When Cu3Ni3Sn2 (space group P-6m2) (1 + 1 superlattice) is calculated with r²SCAN, the volume is 13.2 Å³ per atom.